Calculated properties

When Pd2 Pt8 Rh1(100) (C2/m) (13.6 Å film) is calculated with r²SCAN, the work function φ is 5.00 eV.
When the (001) surface of CrIr2 (Cmcm) (6.4 Å film) is calculated with HSE, the work function φ is 5.30 eV.
When Cu1 O1 Y3(100) (Cmcm) (5.3 Å film) is calculated with GGA-PBEsol, the work function φ is 2.87 eV.
When the (110) surface of NdCrO4 (I41/amd) (5.1 Å film) is calculated with SOGGA, the work function φ is 4.42 eV.
We ran HSE on Al1 Pd4 Sc5(110) (P4/mmm) (7.0 Å film) and found that its work function φ is 3.67 eV.
When Ga1 Mo1 O4(110) (I4_1md) (4.6 Å film) is calculated with optB88-vdW (remark: doubtful), the work function φ is 5.12 eV.
We ran DFT-LDA on Ba4 Ca3 Sr2(100) (C2/m) (9.4 Å film) and found that its work function φ is 2.51 eV.
We ran DFT-LDA on the (11-20) surface of SrCaNi3 (P3m1) (8.0 Å film) and found that its work function φ is 3.25 eV.